reaction Mo((CH3)3CN)2Cl2(g) + 2 AlH3(N(CH3)3)(g) → Mo(s) + 2 AlCl(g) + 3/2 CH3C(CH2)CH3(g) + 2 N(CH3)3(g) + 2 HCN(g) + 5 H2(g)
functional: rev-vdW-DF2
remark: this method missed its lab check, putting depositions too far uphill
reaction energy (electronic): 6.85 eV
ΔrG at 200 °C, pi = 1 bar for every gas: -0.42 eV
ΔrG at 300 °C, pi = 1 bar for every gas: -1.74 eV
ΔrG at 400 °C, pi = 1 bar for every gas: -3.07 eV

reaction Ru(PhEt)(chd)(g) → Ru(s) + cyclo[C(CHCH2)CHCHCHCHCH](g) + C6H6(g) + 2 H2(g), PhEt: ethylbenzene, chd: 1,3-cyclohexadiene
functional: rev-vdW-DF2
remark: this method missed its lab check, putting depositions too far uphill
reaction energy (electronic): 0.42 eV
ΔrG at 200 °C, pi = 1 bar for every gas: -2.13 eV
ΔrG at 300 °C, pi = 1 bar for every gas: -2.57 eV
ΔrG at 400 °C, pi = 1 bar for every gas: -3.00 eV

reaction RhCl(PF3)2(g) → Rh(s) + 2 PF3(g) + 1/2 Cl2(g)
functional: r²SCAN+rVV10//rev-vdW-DF2
remark: this method missed its lab check, putting depositions too far uphill
reaction energy (electronic): 1.32 eV
ΔrG at 200 °C, pi = 1 bar for every gas: 0.20 eV
ΔrG at 300 °C, pi = 1 bar for every gas: -0.01 eV
ΔrG at 400 °C, pi = 1 bar for every gas: -0.21 eV

reaction Ir(MeCp)(chd)(g) + 63/2 H2O2(g) → Ir(s) + 12 CO2(g) + 39 H2O(g), chd: 1,3-cyclohexadiene
functional: rev-vdW-DF2
remark: this method missed its lab check, putting depositions too far uphill
reaction energy (electronic): -98.15 eV
ΔrG at 200 °C, pi = 1 bar for every gas: -110.78 eV
ΔrG at 300 °C, pi = 1 bar for every gas: -113.28 eV
ΔrG at 400 °C, pi = 1 bar for every gas: -115.71 eV